{"formula": "the reaction CH3O* → HCHO* + H* on Si-terminated HfSi(210) (axes b < c < a)", "xc": "harmonic transition-state theory on rev-vdW-DF2", "remark": "this method missed its lab check on barriers", "log10 of the forward rate constant in s⁻¹ (200 °C)": -1.4, "log10 of the forward rate constant in s⁻¹ (300 °C)": 0.8, "log10 of the forward rate constant in s⁻¹ (400 °C)": 2.5, "log10 of the backward rate constant in s⁻¹ (300 °C, per site at unit coverages)": 6.1}
{"formula": "(0001) surface of β-Si3N4 terminated by NH2 (6.0 nm⁻²) and NH (6.0 nm⁻²)", "case": "etch step (*N)2(*NH)SiF + PF5(g) → (*N)2SiF2···*NH(PF4) (PF5 adding across the Si-N back bond (to *NH)), simulation cell of 1.50 nm²", "xc": "r2SCAN+rVV10", "zero-point correction to the adsorption energy before reaction [eV]": 0.02}
{"formula": "dissociation of adsorbed SiBr3I into SiBr3* and I* on Si-terminated t-WSi2(112) (tetragonal)", "xc": "rev-vdW-DF2", "remark": "this method missed its lab check; an adsorbate has partly split", "activation barrier from the adsorbed reactant [eV]": 0.34}
{"formula": "amorphous In-Ga-Zn-O (In:Ga:Zn = 2:1:3)", "case": "O atom (bonded to 2 In, 1 Ga and 1 Zn; 3.02 Å from the defect) at an O vacancy (charge 0; the missing O was bonded to 1 In, 2 Ga and 1 Zn; nearest metals Ga at 1.5 Å, In at 1.9 Å, Zn at 2.0 Å, Ga at 2.4 Å and In at 3.2 Å)", "xc": "r²SCAN", "remark": "not checked against measurements; a learned potential made the glass; with the core hole its sign may differ", "initial-state O 1s binding-energy shift (relative to its element's mean in the defect-free film) [eV]": 0.32, "initial-state O 1s binding-energy shift (relative to the same atom without the defect) [eV]": 0.07}
{"formula": "Ta(110) with a terrace Cl coverage of 3.3 nm⁻²", "case": "etch step *TaO + *Cl → TaOCl(g) (the Ta is an adatom, and takes Cl from the terrace), surface area of 1.23 nm² per cell", "xc": "r2SCAN+rVV10", "remark": "not checked against measurements; a higher saddle may lie on the way", "activation barrier [eV]": 0.41, "reverse barrier (from the adsorbed products) [eV]": 0.09}
{"formula": "C", "sg": "Fd-3m, cubic", "case": "Al interstitial defect (Al_i), defect charge -1, concentration 1e20 cm⁻³, carrier-phonon scattering not included", "xc": "HSE06 (partly with r2SCAN force constants) + T-matrix and Boltzmann transport", "remark": "the same calculation in r2SCAN missed its lab check on dopants that give free carriers; from a small supercell, whose images affect the defect strongly", "lattice thermal conductivity at 200 K [W/(m K)]": 1160, "lattice thermal conductivity at 400 K [W/(m K)]": 421, "lattice thermal conductivity at 600 K [W/(m K)]": 338}
{"formula": "gas-phase reaction AlMe2(SiCl3) → AlMe2 + SiCl3", "xc": "a collision-limit estimate on r2SCAN-D4//PBE0-D3(BJ)", "remark": "not checked against measurements", "log10 of an upper bound on the high-pressure rate constant in s⁻¹ (200 °C)": -13.3, "log10 of an upper bound on the high-pressure rate constant in s⁻¹ (300 °C)": -7.8, "log10 of an upper bound on the high-pressure rate constant in s⁻¹ (400 °C)": -4.0}
{"formula": "the reaction Mo(NH)Br* → MoBr* + NH* on Mo/N-terminated β-Mo2N(001)", "xc": "harmonic transition-state theory on r2SCAN+rVV10//rev-vdW-DF2", "remark": "the same calculation in rev-vdW-DF2 missed its lab check on barriers; the surface itself rearranges; a much lower path may exist", "log10 of the forward rate constant in s⁻¹ (200 °C)": -1.0, "log10 of the forward rate constant in s⁻¹ (300 °C)": 1.4, "log10 of the forward rate constant in s⁻¹ (400 °C)": 3.1, "log10 of the backward rate constant in s⁻¹ (300 °C, per site at unit coverages)": 7.0}
{"formula": "amorphous In-Ga-Zn-O (In:Ga:Zn = 3:1:2)", "case": "Zn atom (bonded to 4 O; 3.24 Å from the defect) at interstitial H (charge +1; as a hydroxyl; nearest metals Zn at 2.3 Å, Zn at 2.5 Å, Zn at 2.5 Å, In at 2.6 Å and In at 2.7 Å)", "xc": "LAK on r2SCAN geometries", "remark": "such values missed their lab check; a learned potential made the glass", "quadrupole coupling C_Q of ⁶⁷Zn [MHz]": -15.2}
{"formula": "Mo(110)-(2×1)-O (0.5 ML, threefold hollow sites) after adsorption of 3.6 F atoms/nm²", "case": "surface area of 1.12 nm² per cell", "xc": "r2SCAN+rVV10", "remark": "this method missed its lab check on level shifts", "work function [eV]": 5.74, "change in work function from the unmodified surface [eV]": 0.56}
{"formula": "amorphous InGaZnO4 cooled from the melt at 270 K/ps", "case": "O atom (bonded to 1 In, 1 Ga and 1 Zn; 2.71 Å from the defect) at an O vacancy holding two H (charge 0; as two H on metals; the missing O was bonded to 3 Zn; nearest metals Zn at 1.6 Å, Zn at 2.1 Å, Zn at 2.3 Å, Zn at 3.1 Å and In at 3.7 Å)", "xc": "LAK on r2SCAN geometries", "remark": "such values missed their lab check; a learned potential made the glass", "quadrupole coupling C_Q of ¹⁷O [MHz]": 3.34}
{"formula": "SiH4 on GaN(0001) where there are three Cl to every four outermost Ga atoms", "case": "associative (non-dissociative) adsorption at 0.95 nm⁻²", "xc": "r2SCAN+rVV10", "remark": "the slab has an unscreened polarization field", "net Bader charge on the adsorbate [e]": 0.01, "vacuum level shift on adsorption [eV]": 0.00}
{"formula": "the reaction C2H6* → C2H5* + H* on Ir(111)", "xc": "rev-vdW-DF2", "remark": "this method missed its lab check", "activation barrier from the adsorbed reactant [eV]": 0.52, "energy of the transition state relative to the gas-phase reactant [eV]": 0.25}
{"formula": "bare Rh(111) slab", "case": "surface Rh atom (bonded to 9 Rh, and to Zn of the adsorbate; level with the adsorbate-free surface's top heavy atom; one of 3 alike) beside reacted ZnEt2 (split into C2H5Zn (on Rh) and C2H5 (on Rh)), adsorbed at an areal density of 1.01/nm²", "xc": "PBEsol ΔSCF on r2SCAN+rVV10 geometries", "remark": "its lab check passed, but had no case like this; other products may be lower", "core-level Rh 3d5/2 binding energy (from the Fermi level, calibrated to one measured line) [eV]": 306.80, "core-level Rh 3d5/2 binding-energy shift (relative to the substrate's own line) [eV]": -0.41}
{"formula": "gaseous Ru(allyl)Br", "case": "name: (allyl)bromoruthenium", "xc": "ωB97M-V//ωB97X-D3(BJ)", "remark": "not checked against measurements", "vertical ionization energy [eV]": 8.23, "vertical electron affinity [eV]": 1.68, "adiabatic electron affinity [eV]": 1.80, "anion vertical detachment energy [eV]": 1.88}
{"formula": "baddeleyite-type HfO2", "case": "oxygen divacancy (V_O–V_O), charge +1, spin 1/2, on the O site with 4 Hf at a mean 2.20 Å and the O site with 3 Hf at a mean 2.08 Å, about C1 symmetry, nucleus: Hf with 6 O at 2.03 to 2.22 Å, with the most spin", "xc": "DD-PBE0 on HSE06 geometries", "remark": "hardly checked against measurements for such a metal; the orbital term is left out, and may be large; the isotropic part lacks core polarization", "isotropic ¹⁷⁷Hf hyperfine coupling a [MHz]": 118, "axial ¹⁷⁷Hf hyperfine coupling b (A∥ = a + 2b) [MHz]": 11.0}
{"formula": "ordered Sc0.125Al0.875N", "sg": "Cm, monoclinic", "case": "Al-site Sb (Sb_Al), alloy with ordered site occupancy, 2a crystallographic site with 4 adjacent nitrogen atoms, 1.91 Å away on average", "xc": "DD-RSH-CAM", "distance from the Sb atom to its nearest neighbour, N (charge -2) [Å]": 2.17, "displacement of the Sb atom from the lattice site (charge -2) [Å]": 0.41, "distance from the Sb atom to its nearest neighbour, N (charge -4) [Å]": 2.22, "displacement of the Sb atom from the lattice site (charge -4) [Å]": 0.48}
{"formula": "two-atom system of uncharged He and Ar in free space", "case": "most stable electronic state found, E = 0 for the dissociated atoms", "xc": "scalar-relativistic r2SCAN", "remark": "this method missed its lab check on noble gases' repulsion below 80 eV", "interaction energy (0.6 Å apart) [eV]": 77.22, "interaction energy (0.7 Å apart) [eV]": 50.25, "interaction energy (0.8 Å apart) [eV]": 35.72, "interaction energy (0.9 Å apart) [eV]": 26.70, "interaction energy (1 Å apart) [eV]": 19.82, "interaction energy (1.1 Å apart) [eV]": 14.68}
{"formula": "reaction PFBr(g) + e⁻ → PF(g) + Br⁻(g)", "xc": "B2GP-PLYP-D3(BJ)//ωB97X-D3(BJ)", "remark": "not checked against measurements", "thermochemical threshold energy at 0 K [eV]": -0.45}
{"formula": "reaction chain-C6* → CCCC* + C2* on Al-terminated θ-CuAl2(001)", "case": "chain-C6: a chain of bare carbon atoms", "xc": "rev-vdW-DF2", "remark": "the surface itself rearranges", "C-C distance in the transition state (breaking bond) [Å]": 2.09, "magnitude of the transition state's imaginary frequency (rigid slab) [cm-1]": 332, "net Bader charge on the adsorbate in the transition state [e]": -5.26, "zero-point correction to the forward barrier [eV]": -0.07}
{"formula": "adsorbed CH4 on Al/Co-terminated CoAl(110)", "xc": "detailed balance with unit sticking on rev-vdW-DF2", "remark": "this method missed its lab check on binding energies", "log10 of the desorption rate constant in s⁻¹ (200 °C)": 11.6, "log10 of the desorption rate constant in s⁻¹ (300 °C)": 11.6, "log10 of the desorption rate constant in s⁻¹ (400 °C)": 11.6}
{"formula": "Si36N22C28H54 model of a-SiCN:H at 39 at% H", "case": "reaction Si-H + H2 → Si-H + H2 of one molecule with one Si-H bond, at one 1.48 Å bond picked for a low transition state, with the attacked Si bonded to 1 H and 3 C, and the leaving H to 1 Si, in the product", "xc": "r2SCAN+rVV10", "remark": "the glass is a bond-switching model", "distance from the attacked Si to the molecule's attacking H [Å]": 1.48}
{"formula": "Ru(0001) (clean surface)", "case": "full inhibitor layer of acetic acid (bound by AcOH → C2H3O2* + ½ H2), 7.6 molecules per nm² in a 1.57 nm² surface cell", "xc": "r2SCAN+rVV10", "remark": "this method missed its lab check on layers' densities and losses", "mean reaction energy per molecule [eV]": -1.67, "reaction energy of putting back the most weakly held molecule [eV]": -1.41}
{"formula": "CH3N(CH3)CH(O)CHN(CH3)CH3(ads) on Co(0001)", "xc": "RPBE//rev-vdW-DF2", "remark": "the same calculation in rev-vdW-DF2 missed its lab check", "formation energy (against CH4(g), NH3(g), H2O(g) and H2(g)) [eV]": 9.30}